Task: estimate the DFT-LDA result for CaAu2 (Imma).
Answer: density of states within about 0.4 eV of the Fermi level 0.331 states/eV per atom

Q: What does DFT (PBEsol) give for W4MoGe5Si5 (#1)?
A: The density of states within about 0.4 eV of the Fermi level is 0.193 states/eV per atom.

Q: What does HSE03 give for SrMg4Ge3 (#123)?
A: The density of states within about 0.4 eV of the Fermi level is 0.135 states/eV per atom.

Q: What does TASK give for the Rh(i)^{×} defect in Y6RhTe2 (#157) (periodic cell with 27 atoms)?
A: The density of states within about 0.4 eV of the Fermi level is 0.745 states/eV per atom.

Q: What does r2SCAN meta-GGA give for Ba substituting for Sr in Sr3FeN3 (P63/m) (1 in 12)?
A: The density of states within about 0.4 eV of the Fermi level is 0.205 states/eV per atom, the net spin moment of the cell is 0.012 μB and the largest spin moment on one atom is 1.775 μB.

Task: estimate the DFT (PBEsol) result for the Mn(Au)^{×} defect (site 2 of 3) in MnAu7 (#139) (periodic cell with 32 atoms).
Answer: density of states within about 0.4 eV of the Fermi level 0.412 states/eV per atom, spin polarisation near the Fermi level -0.55 %, net spin moment of the cell 3.77 μB and largest spin moment on one atom 4.240 μB

Q: What does r2SCAN meta-GGA give for a neutral Ge-on-Ga antisite in Fe5GaGe2 (I4/mmm) (32-atom cell)?
A: The density of states within about 0.4 eV of the Fermi level is 0.774 states/eV per atom, the spin polarisation near the Fermi level is -50.31 %, the net spin moment of the cell is 41.3 μB and the largest spin moment on one atom is 2.671 μB.

Task: estimate the HSE06 hybrid DFT result for the V(Ag)^{×} defect in Mg3AgIn (#221) (periodic cell with 30 atoms).
Answer: density of states within about 0.4 eV of the Fermi level 0.295 states/eV per atom

Task: estimate the r2SCAN+SOC result for Ba2As (#62).
Answer: density of states within about 0.4 eV of the Fermi level 0.666 states/eV per atom

Task: estimate the r2SCAN meta-GGA result for Pb substituting for Ta (site 2 of 5) in Ta11Nb (Cmmm) (9.09% Pb).
Answer: density of states within about 0.4 eV of the Fermi level 0.896 states/eV per atom

Task: estimate the DFT-LDA result for the Ni(Fe) defect in Sc2FePt (#225) (1 of 8 replaced).
Answer: density of states within about 0.4 eV of the Fermi level 0.579 states/eV per atom

Q: What does DFT (PBEsol) give for Cl substituting for Se (site 1 of 2) in La6SnP2Se3 (P-1) (1 in 9)?
A: The density of states within about 0.4 eV of the Fermi level is 0.411 states/eV per atom.

Q: What does optPBE-vdW give for the V(Ta)^{×} defect (site 1 of 3) in Ta3Mo3C4 (#99) (periodic cell with 40 atoms)?
A: The density of states within about 0.4 eV of the Fermi level is 0.473 states/eV per atom.

Task: estimate the r2SCAN meta-GGA result for the C(i)^{×} defect in ZrPd2P2 (#164) (periodic cell with 30 atoms).
Answer: density of states within about 0.4 eV of the Fermi level 0.503 states/eV per atom

Task: estimate the HSE06+D3(BJ) result for the Se(S) defect (site 2 of 7) in TiSn3S7Te (#156) (1 of 21 replaced).
Answer: density of states within about 0.4 eV of the Fermi level 0.201 states/eV per atom

Task: estimate the optPBE-vdW result for Ni3Cu3S8 (#166).
Answer: density of states within about 0.4 eV of the Fermi level 0.666 states/eV per atom

Q: What does DFT (PBEsol) give for Ag26Ge (#225)?
A: The density of states within about 0.4 eV of the Fermi level is 0.278 states/eV per atom.

Q: What does r2SCAN+SOC give for the Ir(Al) defect in NiAs-type AlP (6.25% Ir substitution)?
A: The density of states within about 0.4 eV of the Fermi level is 0.112 states/eV per atom.

Q: What does r2SCAN meta-GGA give for the Ru(Co)^{×} defect (next to 9 Co and 3 Ru) in RuCo3 (#187) (periodic cell with 36 atoms)?
A: The density of states within about 0.4 eV of the Fermi level is 0.998 states/eV per atom, the spin polarisation near the Fermi level is -29.07 %, the net spin moment of the cell is 46.01 μB and the largest spin moment on one atom is 1.944 μB.

Q: What does HSE06 hybrid DFT give for the Sc(Mo) defect (next to 4 S and 2 Se) in Mo3ReS4Se4 (#44) (1 of 6 replaced) (remark: doubtful: the average over energy may be far from the value at the Fermi level itself, and can even change the other way)?
A: The density of states within about 0.4 eV of the Fermi level is 0.146 states/eV per atom.

Q: What does r2SCAN meta-GGA give for a neutral Mo vacancy in Ta2WMo (F-43m) (32-atom cell)?
A: The density of states within about 0.4 eV of the Fermi level is 0.783 states/eV per atom.

Q: What does PBEsol+SOC give for Ba3Ru2NiO9 (#164) (remark: not the ground state; doubtful)?
A: The density of states within about 0.4 eV of the Fermi level is 0.969 states/eV per atom, the largest spin moment on one atom is 0.310 μB and the largest orbital moment on one atom, in size is 0.005 μB.

Task: estimate the r2SCAN meta-GGA result for the Co(Zn) defect in Ti2ZnN (#194) (1 of 8 replaced).
Answer: density of states within about 0.4 eV of the Fermi level 0.543 states/eV per atom, spin polarisation near the Fermi level -2.27 %, net spin moment of the cell 1.162 μB and largest spin moment on one atom 1.913 μB

Q: What does WC give for Bi substituting for Sn in Au8Sn (I4/mmm) (1 in 8)?
A: The density of states within about 0.4 eV of the Fermi level is 0.304 states/eV per atom.